Computed values

| crystal | system | functional | remark | smallest bonded Co–Co distance [Å] | largest bond length d(Co–Co) [Å] | cobalt–carbon bond distance to the adsorbate [Å] |
|---|---|---|---|---|---|---|
| clean (0001) surface of cobalt | surface Co atom (bonded to 9 Co, and to C of the adsorbate; level with the adsorbate-free surface's top heavy atom; one of 2 alike) beside intact adsorbed Mo(C6H6)2, adsorption density 1.19 nm⁻² | r²SCAN+rVV10 | partly dissociated, with a bond stretched by over 18% | 2.38 | 2.49 | 2.32 |